| compound | symmetry | system | method | remark | result |
|---|---|---|---|---|---|
| cubic Ba2HfTiO6 | Fm-3m, No. 225 | - | r2SCAN meta-GGA | without LO-TO splitting | maximum zone-center phonon frequency (no LO-TO splitting) 786 cm⁻¹ |
| Sc2CoIn | P4/mmm | - | r2SCAN meta-GGA | - | volume per atom 19 A^3/atom |
| GdMnB4 | Pbam | (041) surface | r2SCAN meta-GGA | - | WF 3.8 eV |
| double perovskite Ba2NiWO6(100) surface | - | on: cation | r2SCAN+U | - | adsorption energy of NH3 at a cation site -0.86 eV |